{"formula": "SiO2(101) (α-cristobalite, single SiOH: 4.9 nm⁻²)", "case": "C atom (in C6H15O6Si; bonded to 2 H, O and C; one of 2 alike) of the adsorbed product of the step O-Si(OEt)3* + O3 → O-Si(OEt)2(OCHMe-OOOH)* (earlier: Si(OEt)4 binds at O-H and loses OEt as EtOH), coverage 0.61 per nm²", "xc": "r²SCAN+rVV10", "remark": "the product may have lower forms", "bonded C–H distance [Å]": 1.09, "bonded C–O distance [Å]": 1.45, "carbon–carbon bond length [Å]": 1.51, "height relative to the topmost heavy atom of the surface before adsorption [Å]": 1.9}